First-principles data

HSE run on orthorhombic LaTl2Br5 (Cmcm) finished: computed bandgap = 3.98 eV